crystal  case  theory  remark  formation energy of the initial state from the neutral site and gas-phase NH3 [eV]
O vacancy near the HfO2/SiO2/Si0.75Ge0.25(001) interface (Si0.75Ge0.25 strained to Si)  0.3 Å into the Si0.75Ge0.25 from interface 1, the upper (001) face of Si0.75Ge0.25 against SiO2, total charge 0, reaction: Si-Si + NH3 → Si-NH2 + H-Si  HISS  one path at one site in one model; the molecule starts bonded to another atom; not checked against measurements  -1.80